At the r2SCAN+U level, FeNpO4 [P2_1/c] shows a 3d-projected electron count per Fe site in the occupied bands of 6.1, a band center ε_3d − E_VBM of occupied Fe states of -3.78 eV, a 6d-projected electron count per Np site in the occupied bands of 1.6, a band center ε_6d − E_VBM of occupied Np states of -4.90 eV, a 5f-projected electron count per Np site in the occupied bands of 3.6 and a band center ε_5f − E_VBM of occupied Np states of -2.76 eV.

At the r2SCAN+rVV10 level, K2Tl2SnBr6 [C2/m] shows a distance between the nearest tin and bromine atoms of 2.99 Å, a distance between the nearest potassium and bromine atoms of 3.24 Å and a distance between the nearest thallium and bromine atoms of 3.28 Å.

At the DFT-r2SCAN level, GdCu2Si2 [I4/mmm] shows a reflectance at 450 nm of 49 %, a reflectance at 550 nm of 47 %, a reflectance at 633 nm of 50 % and a reflectance at 650 nm of 50 %.

According to r2SCAN+rVV10, SrCaAs2 [P-62m] has an elastic modulus c11 of 87.0 GPa, an elastic modulus c12 of 36.3 GPa, an elastic modulus c13 of 22.8 GPa, an elastic modulus c33 of 89.0 GPa and an elastic modulus c44 of 26.5 GPa.

At the DFT-r2SCAN level, BaCu2Au9 [I4_1/amd] shows an enthalpy of formation of -0.3 eV/atom.

According to DFT-r2SCAN, Sr2Pd6GaP [R-3m] has a bulk modulus of 96 GPa.

According to r2SCAN+U, Yb2CuPo2O6(SO4)2 [P-1] has a ρ of 6.22 g/cm3 and an E_form (SOC) of -1.898 eV/atom.

At the r2SCAN+rVV10 shifted to the HSE06 gap level, HgCdTe2 [P3m1] shows a computed absorption onset energy minus bandgap of 0.05 eV, a direct absorption edge (α = 10 μm⁻¹) of 2.07 eV, a direct absorption coefficient at 589 nm of 11 per μm and a theoretical maximum power conversion efficiency of a 0.5 μm thick solar cell from direct absorption of 18.7 %.

According to DFT-r2SCAN, HfCrSi [P-62m] has a reflectance at 450 nm of 48 %, a reflectance at 550 nm of 51 %, a reflectance at 633 nm of 53 % and a reflectance at 650 nm of 54 %.

According to r2SCAN+rVV10, RbCrP2Se6S [C2] has an electron band mass of 2.10 m_0.

At the DFT-r2SCAN level, CaPd2Zn [R-3m] shows a volume-normalised absorption cross-section of a small spherical particle in water over 400–700 nm of 27 μm²/μm³ and a volume-normalised absorption cross-section of a small spherical particle in water over 700–1350 nm of 8.3 μm²/μm³.

According to r2SCAN+rVV10 shifted to the HSE06 gap, RbTmSeS [R3m] has an ordinary index no at 589 nm (E ⊥ c) of 2.35 and a refractive index along the c axis at 589 nm of 2.24.

According to r2SCAN+rVV10, Tl2CeSnTe4 [P2/m] has an electric field gradient (EFG) Vzz at tin nuclei of 3.67 ×10²¹ V/m² and an asymmetry parameter η of the Sn EFG tensor of 0.24.

According to DFT-r2SCAN, BaCaAgAu [Amm2] has an orbital-resolved DOS at EF for Ba 5d (eV⁻¹ per Ba atom) of 0.99, an orbital-resolved DOS at EF for Ca 3d (eV⁻¹ per Ca atom) of 0.50, an orbital-resolved DOS at EF for Ag 4d (eV⁻¹ per Ag atom) of 0.029 and an orbital-resolved DOS at EF for Au 5d (eV⁻¹ per Au atom) of 0.039.

According to r2SCAN+rVV10, C8H6CaO5 [P2_1/c] has an enthalpy of formation of -0.8 eV/atom.

At the DFT-r2SCAN level, Cs3GaSn4 [Pmmn] shows a worst-axis resistivity scaling figure of merit ρ0 × λ of 586 ×10⁻¹⁶ Ω m².